DFT results

Compound  Symmetry  System  Method  Remark  Result
zinc blende GaP  -  Clᵢ diffusion, singly positive  RPA+ on HSE06's orbitals  not checked against measurements  E_mig for diffusion in three dimensions 1.28 eV
CeCuSb₂  P4/nmm  (101) facet, terminated by Sb over CuSb  r2SCAN meta-GGA  -  surface formation energy 0.76 J/m^2
NiCr₂S₄  C2/m  (201̄) facet, terminated by S over Cr, from the bulk band edges  r2SCAN meta-GGA  -  ionization energy 5.66 eV
Mg₂NbN₃  C2/c  O at the N position (O_N), 4e (0, 0.1, 0.25), under optimal growth conditions for forming this defect  r2SCAN with HSE06 band edges  further charges may be stable  defect formation energy E^f for a mid-gap Fermi level 0.24 eV
3R delafossite YCuO₂  -  Cu antisite on the Y site (Cu_Y), under the most favorable growth conditions for the defect  r2SCAN with HSE06 band edges  further charges may be stable  defect formation energy at the valence band maximum (q = -1) 3.10 eV; defect formation energy at the valence band maximum (q = -2) 4.81 eV; defect formation energy at the valence band maximum (q = -4) 11.89 eV
La₂Ti₃O₉  C2/m  (313̄) facet, terminated by a half-occupied layer of O over La₂Ti₃O₃, from the bulk band edges  r2SCAN meta-GGA  -  electron affinity 4.29 eV
Cu₂HgSnTe₂Se₂  C2  N at the Se position (N_Se)  r2SCAN+rVV10 with HSE06 band edges  -  (0/1-) acceptor level above the valence band 0.04 eV; (0/1-) acceptor level below the conduction band 0.33 eV
CaB3O5(OH)  Pna21  (110) surface, ending in H over O and H  r2SCAN meta-GGA  -  theoretical band gap energy at the crystal face 4.68 eV